Computed values

Task: estimate the r²SCAN result for H4 Na2 O7 Te2 (No. 2).
Answer: bulk modulus B0 22 GPa

Q: What does r²SCAN+rVV10 give for orthorhombic BiSbSe3 (No. 62)?
A: The bulk modulus B0 is 30 GPa.